Q: What does hybrid DFT (HSE06) give for the Va(N)-C(B) complex in h-BN (space group No. 194) (remark: C_B–v_N can rearrange into a lower defect; shallow levels aren't counted)?
A: The highest stable charge is 2 e and the lowest stable charge is -2 e.

Q: What does hybrid DFT (HSE06) give for the Ti(Mo)-O(S) complex in molybdenite (MoS2) (space group No. 194) (remark: shallow levels aren't counted)?
A: The highest stable charge is 0 e and the lowest stable charge is -2 e.